Computed values

With DFT (PBEsol), we obtain for Cd2Pd3Ag3 (Fmmm, orthorhombic) (remark: doubtful: the cell and its end members may not have kept one structure) a mixing energy relative to Ag3Cd and Pd3Cd in the Pm-3m structure of -81.50 meV/atom.